Q: What does HSE12s give for SrMg$_{2}$Rh$_{2}$ (I4/mmm)?
A: The elastic stiffness coefficient c$_{33}$ is 112.0 GPa, the elastic stiffness coefficient c$_{44}$ is 29.46 GPa and the Poisson's ratio (Hill) is 0.320.

Task: estimate the DFT-r2SCAN result for Nb5Mn4Ru (P4/mmm).
Answer: elastic stiffness coefficient c$_{33}$ 432.7 GPa, elastic stiffness coefficient c$_{44}$ 73.15 GPa, Poisson's ratio (Hill) 0.317, v$_{L}$ (polycrystal) 6.389 km/s, polycrystalline transverse sound velocity 3.308 km/s and Debye temperature from elastic constants 451.9 K